First-principles data

According to ωB97M-V//ωB97X-D3(BJ), the gas-phase dissociation RuCpCl⁺ → RuCp + Cl⁺ (remark: not checked against measurements) has an energy change on dissociation at 0 K of 10.04 eV.